Simulation summary

AM05 run on hexagonal Ti₃In₃Al₂ (P6̄2m) finished: DOS near E_F (about ±0.2 eV) = 0.879 states/eV per atom
GGA-PBEsol run on FeNi3P2 (C2/c), (110) surface, 13.5 Å film finished: DOS near E_F (about ±0.2 eV) = 0.486 states/eV per atom
GGA-PBEsol run on rhombohedral Hf₃ZrC₂N₂(112̄0) surface (R3m), 8.1 Å film finished: DOS near E_F (about ±0.2 eV) = 0.304 states/eV per atom
HISS+SOC run on tetragonal BaRh₂B₂(1 0 1) surface (I4/mmm), 7.3 Å film (remark: doubtful) finished: DOS near E_F (about ±0.2 eV) = 0.267 states/eV per atom